First-principles data

According to r²SCAN, La2Pt6SiSb in Pmmn has a distance between the nearest platinum and silicon atoms of 2.38 Å, a distance between the nearest platinum and antimony atoms of 2.62 Å and a distance between the nearest lanthanum and platinum atoms of 3.09 Å.